Within HSE06, Nb2O5 (P41212) is found to have a calculated band gap of 3.6 eV. In experiments on Nb2O5 (amorphous), the band gap is 3.4 eV.